First-principles data

r2SCAN molecular dynamics gives a recoiling P atom in GaP [F-43m] (bonded to 4 Ga, 144-atom cell at 0 K, kicked about 3° off [110], 33° from pointing at a bonded neighbour, on a line that passes 0.2 Å from the P atom 3.9 Å ahead) a farthest excursion of the struck atom (after a recoil of 6.91 eV) of 1.60 Å, a farthest excursion of the struck atom (after a recoil of 8.29 eV) of 1.87 Å, a farthest excursion of the struck atom (after a recoil of 9.95 eV) of 2.11 Å, a farthest excursion of the struck atom (after a recoil of 11.9 eV) of 2.35 Å, a farthest excursion of the struck atom (after a recoil of 14.3 eV) of 2.76 Å and a farthest excursion of the struck atom (after a recoil of 15.7 eV) of 3.87 Å.

r2SCAN molecular dynamics gives a recoil event initiated on the antimony sublattice of AlSb [#216] (struck atom coordinated to 4 Al, 144 atoms per cell, 0 K, momentum transfer along [-0.08 -1 -0.75], 33° off the direction to a bonded atom, Sb lying 4.3 Å downrange at a lateral offset of 0.7 Å) a farthest excursion of the struck atom (after a recoil of 6.91 eV) of 1.93 Å, a farthest excursion of the struck atom (after a recoil of 8.29 eV) of 2.16 Å, a farthest excursion of the struck atom (after a recoil of 9.95 eV) of 2.35 Å, a farthest excursion of the struck atom (after a recoil of 11.9 eV) of 2.54 Å, a farthest excursion of the struck atom (after a recoil of 14.3 eV) of 2.77 Å and a farthest excursion of the struck atom (after a recoil of 17.2 eV) of 3.01 Å.

r2SCAN molecular dynamics predicts that a recoiling O atom in SiO2 (α-quartz structure, bonded to 2 Si, 180-atom cell at 0 K, kicked about 3° off the line of one of its bonds, towards that neighbour, 3° from pointing at a bonded neighbour, 71° from the c axis, on a line that passes 0.1 Å from the Si atom 1.6 Å ahead) has a farthest excursion of the struck atom (after a recoil of 35.7 eV) of 1.52 Å and a farthest excursion of the struck atom (after a recoil of 42.8 eV) of 1.87 Å.

r2SCAN molecular dynamics gives a recoiling Sb atom in Sb2Te3 (tetradymite structure, bonded to 6 Te, 140-atom cell at 0 K, at r2SCAN+rVV10's lattice, kicked along [-0.84 1 -0.16 -0.28], 14° from pointing at a bonded neighbour, on a line that passes 0.8 Å from the Te atom 3.1 Å ahead) a farthest excursion of the struck atom (after a recoil of 6.91 eV) of 1.32 Å, a farthest excursion of the struck atom (after a recoil of 9.95 eV) of 1.54 Å, a farthest excursion of the struck atom (after a recoil of 10.9 eV) of 1.61 Å and a farthest excursion of the struck atom (after a recoil of 11.9 eV) of 1.69 Å.